HSE06 predicts that N on O's site next to N on O's site in hexagonal La2O3 (P-3m1) (charge +3, spin 1/2, on the O site with 4 La at a mean 2.39 Å and the O site with 4 La at a mean 2.39 Å, about Ci symmetry, nucleus: La with 6 O at 2.35 to 3.04 Å and 2 N at 2.58 to 2.61 Å, 2.58 Å from the atom with the most spin, mean of 2 alike) (remark: the isotropic part lacks core polarization) has a smallest-magnitude principal value of the ¹³⁹La hyperfine tensor of -25.2 MHz, a middle eigenvalue of the ¹³⁹La hyperfine interaction tensor (ordered by absolute value) of -50.0 MHz and a ¹³⁹La A-tensor principal component (largest in magnitude) of -52.3 MHz.